{"formula": "α-Al2O3", "sg": "R-3c", "case": "Cl on O's site next to a vacancy of Al, charge +1, spin 1/2, about C1 symmetry, nucleus: Al with 6 O at 1.82 to 2.01 Å, 1.88 Å from the atom with the most spin", "xc": "DD-PBE0 on HSE06 geometries", "remark": "the ground state is unsure; the isotropic part lacks core polarization", "²⁷Al isotropic hyperfine coupling constant [MHz]": -16.0, "²⁷Al dipolar hyperfine coupling b (A∥ = a_iso + 2b) [MHz]": 1.69}
{"formula": "wurtzite AlN", "sg": "P6_3mc, #186", "case": "H–O defect pair (H_i–O_N), charge +1, spin 1/2, about Cs symmetry, nucleus: Al with 3 N at 1.87 to 1.89 Å, 1 H at 1.96 Å and 1 O at 1.98 Å, 1.96 Å from the atom with the most spin, mean of 2 alike", "xc": "DD-PBE0 on HSE06 geometries", "remark": "this charge is never the stable one; the isotropic part lacks core polarization", "²⁷Al isotropic hyperfine coupling constant [MHz]": -26.6, "²⁷Al dipolar hyperfine coupling b (A∥ = a_iso + 2b) [MHz]": 2.06}